DFT results

[r2SCAN+D3(BJ)] Ti4Nb3Pd (space group Pmmm), neutral Pd-on-Nb antisite (site 1 of 2), 32-atom cell, from the pure elements (remark: doubtful: it includes the strain energy of another functional's geometry): defect formation enthalpy ΔHf = -1.53 eV
[BEEF-vdW] orthorhombic Nb3As2P (space group Imm2), neutral Nb vacancy (site 2 of 4), 36-atom cell, from the pure elements (remark: doubtful: it includes the strain energy of another functional's geometry): defect formation enthalpy ΔHf = 4.10 eV
[PET-OMAD-S (machine-learned potential)] monoclinic Ag5F6 (space group C2/m), neutral Ag vacancy (site 1 of 3), 33-atom cell, Ag-rich: defect formation enthalpy ΔHf = 0.45 eV
[DFT-r2SCAN] Ba2FeTaO6 (space group P4/mmm), neutral O vacancy (next to 2 Fe), 30-atom cell, from the pure elements (remark: not the ground state): defect formation enthalpy ΔHf = 3.97 eV
[MS1] cubic V6MnIn (space group Pm-3), neutral antisite vanadium on the In sublattice, 32-atom cell, from the pure elements (remark: doubtful: it includes the strain energy of another functional's geometry): defect formation enthalpy ΔHf = -0.86 eV
[DFT-HSE06] orthorhombic Ni8InSn2 (space group Immm), neutral Ni vacancy (11-fold site), 33-atom cell, from the pure elements (remark: doubtful: it includes the strain energy of another functional's geometry): defect formation enthalpy ΔHf = 0.80 eV
[DFT-HSE06] orthorhombic Sr5Zn6 (space group Cmmm), neutral Zn vacancy (site 3 of 3), 33-atom cell, Sr-rich (remark: doubtful: it includes the strain energy of another functional's geometry): defect formation enthalpy ΔHf = 0.35 eV
[TPSS] cubic LiTaRuSi (space group F-43m), neutral Si vacancy, 32-atom cell, from the pure elements (remark: doubtful: it includes the strain energy of another functional's geometry): defect formation enthalpy ΔHf = 5.12 eV